the gas-phase dissociative electron attachment e⁻ + GaBr2I → GaBr2⁻ + I by r²SCAN-D4//ωB97X-D3(BJ) (remark: not checked against measurements) → thermochemical threshold energy at 0 K -0.19 eV
CF2 adsorbed on bare monoclinic HfO2(001), coverage 0.95 per nm², reacted: split into CF (on Hf and O) and F (on Hf), 1 C-F bond opened by r²SCAN+rVV10 (remark: the surface is metastable, as it has a lower form) → nonlocal dispersion term of the adsorption energy -0.27 eV
amorphous InGaZnO4 of low density (5.53 g/cm³), O atom (bonded to 3 Ga; 3.94 Å from the defect) at interstitial H (charge -1; as H on metal; nearest metals Zn at 1.8 Å, In at 1.9 Å, Ga at 2.6 Å, Zn at 2.7 Å and Ga at 3.4 Å) by DFT-r2SCAN (remark: such values missed their lab check; a learned potential made the glass; usually not the lowest form at this charge) → quadrupole coupling C_Q of ¹⁷O 4.90 MHz, field-gradient asymmetry η 0.23
clean Ru(0001) single-crystal surface, ordered monolayer of the carboxylic acid C12H24O2 (R-COOH → RCOO* + ½ H2, R = undecyl), molecules packed at 4.54 per nm², 2 to a cell by r²SCAN+rVV10 on rev-vdW-DF2 geometries (remark: this kind of calculation missed its lab check; such changes were mostly too negative) → change in work function on coating -1.56 eV
Ba + Hg system (two neutral atoms in free space), energetically lowest electronic state obtained by scalar-relativistic r²SCAN → energy of the next electron configuration found above the lowest (1.1 Å apart) 0.96 eV, energy of the next electron configuration found above the lowest (1.2 Å apart) 0.99 eV, energy of the next electron configuration found above the lowest (1.5 Å apart) 0.99 eV, energy of the next electron configuration found above the lowest (1.6 Å apart) 0.95 eV, energy of the next electron configuration found above the lowest (1.8 Å apart) 0.75 eV, energy of the next electron configuration found above the lowest (2 Å apart) 0.45 eV
gas-phase reaction [InH2(OMe)]2 → 2 InH2(OMe) by PBE0-D3(BJ) (remark: not checked against measurements) → dissociation enthalpy at 298 K 196.6 kJ/mol, reaction entropy at 298 K and 1 bar 184 J/(mol K)
non-crystalline Ga-Zn oxide of metal composition Ga:Zn = 2:1, Zn atom (neighbours O at 1.93, 1.95, 2.08 and 2.10 Å; H at 1.79 Å; nearest metal Zn at 2.94 Å; 1.79 Å from the defect) at interstitial H (charge 0; as H on metal; nearest metals Zn at 1.8 Å, Zn at 1.9 Å, Zn at 2.8 Å, Zn at 3.1 Å and Ga at 3.3 Å) by DFT-r2SCAN (remark: a learned potential made the glass; this form is never the stable one in HSE06) → net s spin on the atom (in its PAW sphere) -0.010 electrons, net p spin on the atom (in its PAW sphere) 0.004 electrons, net d spin on the atom (in its PAW sphere) 0.066 electrons
gaseous PdO⁺, quartet, cation of: palladium monoxide by ωB97X-D3(BJ) → zero-point energy 0.040 eV, harmonic wavenumber 646 cm-1
aqueous Si-Ge scission with HF₂⁻ as the etching species (SiH₂(GeH₃)-GeH₃ cluster for SiGe), associative pathway, 3 additional explicit waters, etchant concentration 1 mol/L by LC-ωPBE-D3(BJ)/SMD//B3LYP-D4 (remark: this method missed its lab check) → Gibbs energy of the fourth transition state relative to the separated reactants (2 H transfers, 25 °C) 96.7 kJ/mol, Gibbs energy of the product complex relative to the separated reactants (25 °C) -37.7 kJ/mol
gaseous W(iPr)F5, name: pentafluoro(isopropyl)tungsten by B2GP-PLYP-D3(BJ)//ωB97X-D3(BJ) (remark: not checked against measurements) → vertical ionization energy 10.61 eV, vertical electron affinity 2.04 eV, adiabatic electron affinity 2.68 eV, anion vertical detachment energy 3.21 eV
amorphous SiO2 with 4.1 OH per nm², band of the O-H stretch of OH bonded to Si (2 modes per cell) at the reacting site before the step O-H* + Si(nPr)Cl3 → O-Si(nPr)Cl2* + HCl, 1.5 nm² cell by DFT-PBEsol (remark: such values missed their lab check in r2SCAN+rVV10; one small patch, and a learned potential made the glass) → harmonic wavenumber (intensity-weighted mean) 3742 cm-1
a-Al₂O₃ with an OH site density of 7.2 sites/nm², reaction O-H* + InCp → O-In* + CpH (InCp = (cyclopentadienyl)indium), 1.11 nm² periodic slab model by ωB97M-V//r²SCAN+rVV10 (remark: r2SCAN+rVV10 missed its lab check on barriers; one patch of a glass that a learned potential made; the adsorbed molecule has a nearly broken bond; the slab has a lower form) → activation barrier (from the adsorbed state) 1.06 eV
a-Al₂O₃-coated a-In₃GaZn₂O₈, O atom (bonded to 2 Al at 1.75 to 1.91 Å and 1 In at 2.21 Å; 2.5 Å from the defect's centre; 0.9 Å into the amorphous Al2O3 from the interface) at an O vacancy (charge 0; 0.1 Å into the amorphous In3GaZn2O8 from the interface) in a stack by r²SCAN ΔSCF on HSE06 geometries (remark: atoms' shifts narrowly missed their lab check; one small model of the interface; not converged with the cell's size; includes this model's interface dipole) → core-level O 1s binding-energy shift (relative to the mean line inside the amorphous In3GaZn2O8 without the defect) 0.45 eV
the gas-phase dissociation BBr3(PMe3) → BBr3 + PMe3 by ωB97M-V//ωB97X-D3(BJ) (remark: not checked against measurements) → bond dissociation energy at 0 K 1.51 eV
O2 on Se's site in free-standing monolayer PdSe2 (pentagonal) by r²SCAN+rVV10 → most stable charge with Fermi level in mid gap 0.00 e
CF₃C(O)O(ads) → CF₂C(O)O(ads) + F(ads) on the Cu(111) surface by rev-vdW-DF2 (remark: not checked against measurements) → reaction energy (each species adsorbed separately) 0.80 eV